| compound | symmetry | system | theory | remark | result |
|---|---|---|---|---|---|
| PtSSe | P3m1 | S(Se)^0 defect (site 2 of 4), 36-atom cell | GFN1-xTB (tight binding) | - | density of states within about 0.4 eV of the Fermi level 0.191 states/eV per atom |
| SnGe5C2 | Cm | P(C) defect (next to 4 Ge), 1 in 8 | DFT-LDA | - | density of states within about 0.4 eV of the Fermi level 0.122 states/eV per atom |
| Bi2Sn3PdSr3 | P31m | - | DFT-LDA | - | density of states within about 0.4 eV of the Fermi level 0.471 states/eV per atom |
| anti-ThCr2Si2-type BiLa2O2 | - | Ti(La) defect, 1 in 10 | DFT-LDA | - | density of states within about 0.4 eV of the Fermi level 0.232 states/eV per atom |
| Pd3In7 | Im-3m | Ta substituting for In (7-fold site), 1 in 28 | rev-vdW-DF2 | - | density of states within about 0.4 eV of the Fermi level 0.310 states/eV per atom |
| D022 InPd3 | - | Ti(Pd) defect (site 2 of 2), 1 in 24 | r²SCAN | - | density of states within about 0.4 eV of the Fermi level 0.440 states/eV per atom |
| GaInMg2 | P4/mmm | - | v2-sregTM | - | density of states within about 0.4 eV of the Fermi level 0.373 states/eV per atom |
| MgLa2Sn9 | P4/mmm | As substituting for Sn (site 3 of 4), 1 in 18 | HSE | - | density of states within about 0.4 eV of the Fermi level 0.445 states/eV per atom |
| Ga7Ni5Sc | Imm2 | - | r²SCAN | doubtful: the average over energy may be far from the value at the Fermi level itself, and can even change the other way | density of states within about 0.4 eV of the Fermi level 0.470 states/eV per atom |
| Ba3Au2In7 | C2/m | neutral B interstitial, 36-atom cell | HSE12s | - | density of states within about 0.4 eV of the Fermi level 0.386 states/eV per atom |
| CuTaGe2 | P4/nmm | V(Ge)^0 defect (next to 4 Cu and 4 Ta), 32-atom cell | SG4 | - | density of states within about 0.4 eV of the Fermi level 0.285 states/eV per atom |
| SnRu3Sc2 | P-3m1 | Ag(Ru) defect (next to 6 Sc and 2 Sn), 1 in 18 | HISS | - | density of states within about 0.4 eV of the Fermi level 0.338 states/eV per atom |
| YB4 | P4/mbm | Ga substituting for B (site 1 of 3), 1 in 32 | mBEEF | - | density of states within about 0.4 eV of the Fermi level 0.120 states/eV per atom |
| Ti2In | I4/mmm | - | GGA-PBEsol | - | density of states within about 0.4 eV of the Fermi level 0.996 states/eV per atom |
| TiAgCuAl | P4mm | neutral Al-on-Ag antisite, 32-atom cell | GGA-PBEsol | - | density of states within about 0.4 eV of the Fermi level 0.648 states/eV per atom |
| Fe5Co3 | R-3m | Cu substituting for Fe (next to 8 Fe), 1 in 20 | GGA-PBEsol | - | density of states within about 0.4 eV of the Fermi level 0.714 states/eV per atom; spin polarisation near the Fermi level -44.32 %; net spin moment of the cell 70.56 μB; largest spin moment on one atom 2.739 μB |